First-principles data

At the HSE06 on r2SCAN+rVV10 geometries level, a freestanding HfO2 membrane with (100) faces and 8 cation layers, derived from the tetragonal P42/nmc polymorph (O exchanged for NH on both surfaces at 3 per 37 Å² each, indexed to lattice parameters 3.6, 3.6 and 5.2 Å) (remark: this method missed its lab check; it may have no barrier to the lower form; sensitive to the arrangement of H; only metastable; the k-mesh can miss a band edge) shows an E_vac − E_VBM(bulk) averaged over both surfaces of 6.04 eV.
According to HSE06 on r2SCAN+rVV10 geometries, an isolated ZrO2(111) slab of 2 cation planes built from the cubic P-43m phase (clean slab) (remark: not checked against measurements; the film left that phase as it relaxed, and what it became depends on the search; the k-mesh can miss a band edge) has a two-surface average ionization energy (IE) of 7.84 eV, an electron affinity E_vac − EC (avg. of both sides) of 2.35 eV and a computed energy band gap (counting any surface states) of 5.49 eV.
According to one-shot HSE06 on r2SCAN+rVV10 orbitals and geometries, a freestanding Hf0.5Zr0.5O2 membrane with (001) faces and 6 cation layers, derived from the tetragonal P42/nmc polymorph (indexed with a = 3.6 Å, b = 3.6 Å, c = 5.2 Å, Hf and Zr on alternating planes, each surface with 1 NH in place of O per 26 Å²) (remark: this method missed its lab check; sensitive to the arrangement of H; the k-mesh can miss a band edge) has an E_vac − E_VBM(bulk) averaged over both surfaces of 7.94 eV.